Formula & Symmetry & System & Method & Remark & Result \\
\hline
Sb4TeSe3I4 & P3m1 & - & r2SCAN+D4 & - & CBM effective mass 2.82 mₑ \\
Si2 W3 & P4/mbm & - & DFT (r2SCAN) & - & N(E) within ~0.2 eV of E$_{F}$ 0.529 states/eV per atom; G$_{VRH}$ 98.27 GPa; polycrystalline Young's modulus (Hill) 263.0 GPa; C11 363.0 GPa; C12 248.2 GPa; C13 217.0 GPa \\
Pt4S5Te3 & Pm & - & r2SCAN+D3(BJ) & - & a-axis length 6.448 angstrom; lattice constant b 3.740 angstrom; mass density 8.798 g/cm^3; mean NN distance 2.466 angstrom; β (conventional cell) 91.48 degrees \\
Au2 Cu1 Sn1 & R3m & - & HSE12+SOC & - & calculated band gap 0.00 eV \\
Ba1 C6 Ta4 & P4/mmm & - & DFT (r2SCAN) & - & bulk elastic modulus 176 GPa \\
Bi1 In2 Te4 Y1 & P2/m & - & DFT-PBEsol & doubtful: differences from other cells or methods may come from unequal k-meshes, smearings or other settings & G$_{VRH}$ 20.04 GPa; polycrystalline Young's modulus (Hill) 50.48 GPa \\
Ca1 In2 Pt4 Sn1 & R-3m & - & DFT-PBEsol & - & mass density 13.28 g/cm^3; mean NN distance 2.744 angstrom; a-axis length 4.691 angstrom; cell parameter along the c axis 23.01 angstrom; mean first-shell distance ⟨R⟩ for the Pt site 2.971 angstrom \\
Al4 Ni1 Ru3 & Cmmm & +1.6% uniaxial strain along [001] & DFT-PBEsol & - & calculated band gap 0.00 eV \\
LaZr2Pb & Cmcm & - & MACE-MPA-0 (machine-learned potential) & - & cell volume per atom 28.4 Å3/atom \\
Co2 Ni3 Pt2 & C2/m & - & hybrid DFT (HSE06) & doubtful: it relaxed to a cell whose proportions differ from the given one's by over 8% & calculated band gap 0.00 eV \\
Al1 Cr2 O6 Sc1 & R3 & - & hybrid DFT (HSE06) & - & formation energy from the elements -2.86 eV atom⁻¹ \\
ordered Tl$_{2}$Cd$_{0.5}$Hg$_{0.5}$Se$_{2}$ & P2/m & - & DFT (r2SCAN) & - & absorption edge at α = 10 μm⁻¹ 1.880 eV; reflectance R at λ = 589 nm 36.56 %; 589 nm refractive index 3.917; imaginary refractive index (589 nm) 0.721; 193 nm refractive index 1.138; imaginary refractive index (193 nm) 1.785 \\
Al4 Ge1 S10 Zr1 & Amm2 & -1% biaxial strain in the (100) plane & TASK & - & calculated band gap 1.15 eV \\
Ba3 In1 O1 & Pm-3m & - & WC & - & N(E) within ~0.2 eV of E$_{F}$ 0.908 states/eV per atom; G$_{VRH}$ 18.07 GPa; polycrystalline Young's modulus (Hill) 46.92 GPa; C11 60.40 GPa; C12 27.86 GPa; C44 19.39 GPa \\
Zr3TeS5 & P31m & - & PET-OMAD-S+D3(BJ) (machine-learned potential) & - & formation energy from the elements -1.55 eV atom⁻¹ \\
sodium titanium disulfide (NaTiS$_{2}$) & P-3m1 & - & hybrid DFT (HSE06) & doubtful: a missing or small moment may come from starting with too little spin, or none & calculated band gap 0.00 eV \\